Computed values

With DFT-r2SCAN, we obtain for Heusler InAg₂Tm a bare plasma frequency ω_pl of 5.16 eV, an rms electron group velocity at E_F of 7.89 ×10⁵ m/s and a figure of merit ρ_0λ of 15.6 ×10⁻¹⁶ Ω m².
Calculations on B2 PdZn [Pm-3m] with DFT-r2SCAN yield a bare plasma frequency ω_pl of 7.39 eV, an rms electron group velocity at E_F of 8.58 ×10⁵ m/s and a figure of merit ρ_0λ of 8.28 ×10⁻¹⁶ Ω m².